Formula; Symmetry; Theory; Mass density [g/cc]; Energy relative to competing phases [meV per atom]; Cohesive energy of the solid [eV per atom]
CsTe4Se2; P1, no. 1; r2SCAN+rVV10; 5.07; 56; 2.65